DFT results

## the reaction IrF6* → IrF5* + F* on Ir(100)
r²SCAN+rVV10//rev-vdW-DF2 results
remark: this method puts whole depositions too far uphill
reaction energy for separately adsorbed reactants and products: -1.65 eV